DFT results

1. La2BiS in R-3m, Ba substituting for La, 1 in 14: PBEsol energy of substitution 0.49 eV
2. ordered W₀.₂₅Mo₀.₇₅ (110) in Fm3̄m, 6.7 Å thick: MS1 (remark: doubtful: it includes the strain energy of another functional's geometry) γ_surf 3.28 J m-2
3. PdCu₂Se₄ in Imma, neutral selenium vacancy (V_Se) (next to 2 Cu and 2 Pd), 28-atom supercell: rev-vdW-DF2 density of states within about 0.4 eV of the Fermi energy 0.598 states/eV per atom
4. IrRhZnSn, slab cut parallel to the (110) plane, about 9 Å thick, with ruthenium in place of the outermost iridium: r²SCAN (remark: doubtful) density of states within about 0.2 eV of the Fermi energy 0.497 states/eV per atom
5. Ag₃Cu in P6̄m2: PET-OMAD-S (machine-learned potential) V/N 15.4 Å3/atom
6. SrPd₂Al in P6₃/mmc, neutral aluminum vacancy (V_Al), 32-atom supercell: OFR2 density of states within about 0.4 eV of the Fermi energy 0.440 states/eV per atom
7. Ca₂MnRh₃ in R3̄m: HISS density of states within about 0.4 eV of the Fermi energy 0.313 states/eV per atom, max. atomic spin moment m_s 4.232 μB
8. Zr₂IrP (001) in P2₁/m, 21.2 Å thick: BEEF-vdW work function Φ 2.73 eV
9. PbSn₄Te₅ in C2/m, silver atom occupying a tin lattice site (Ag_Sn) (site 2 of 2), site fraction 1/12: PBEsol (remark: doubtful) energy of substitution 0.68 eV
10. ordered MoVS₂.₅Se₁.₅ in Pm, antimony atom occupying a vanadium lattice site (Sb_V) (next to 1 S and 5 Se), site fraction 1/4: rVV10 density of states within about 0.4 eV of the Fermi energy 0.542 states/eV per atom, electron spin polarization in an energy window around E_F 4.03 %, max. atomic spin moment m_s 0.496 μB
11. ordered Hf₀.₅Ti₀.₅PtSe₃Te in P1: optB88-vdW density of states within about 0.4 eV of the Fermi energy 0.277 states/eV per atom
12. Pt₅NiGe₃ (010) in Amm2, 5.8 Å thick: PBEsol work function Φ 5.10 eV